Computed values

Fe₅Co₂PtNi₂ [P4mm] | r2SCAN | density of states within about 0.2 eV of the Fermi energy 0.660 states/eV per atom | spin polarisation near the Fermi level -58.99 % | highest spin moment of any atom 3.203 μ_B
AuGaAl₂Sb₄ [Cm] | rSCAN | density of states within about 0.2 eV of the Fermi energy 0.375 states/eV per atom
Zr3Cu4Ga2 [P-62m] | PBE | density of states within about 0.2 eV of the Fermi energy 0.549 states/eV per atom
Ti₂VS₄Se₂ [P3m1], under biaxial strain of -1% in the (0001) plane | PBE+D3(BJ) | density of states within about 0.2 eV of the Fermi energy 0.356 states/eV per atom | spin polarisation near the Fermi level 11.13 % | highest spin moment of any atom 0.818 μ_B | energy difference ΔE with respect to the unstrained lattice 1.520 meV/atom | ⟨σ∥⟩ (tension positive) -1.196 GPa
Fe₃Ni₃C₂ [C2], -4.5% uniaxial strain parallel to [001] | revPBE | density of states within about 0.2 eV of the Fermi energy 0.795 states/eV per atom | spin polarisation near the Fermi level -30.78 % | highest spin moment of any atom 1.943 μ_B
dinickel boride (Ni₂B) [I4/mcm] | PBEsol | density of states within about 0.2 eV of the Fermi energy 0.604 states/eV per atom
CdGePAs [R3m] | r2SCAN | density of states within about 0.2 eV of the Fermi energy 0.314 states/eV per atom | mean Fermi velocity ⟨vF⟩ 3.762 10⁵ m/s
vanadium borate (VBO₃) [R3̄c], lattice parameters set to CrBO₃ values | PBE | density of states within about 0.2 eV of the Fermi energy 0.335 states/eV per atom | spin polarisation near the Fermi level 100 % | highest spin moment of any atom 2.171 μ_B